Computed values

Crystal; Symmetry; System; Theory; Remark; Highest zone-center phonon frequency [cm⁻¹]
Ti2RhPtPb2; P-6m2; on the lattice of Ti2RhPtAl2; DFT-r2SCAN; without LO-TO splitting; 317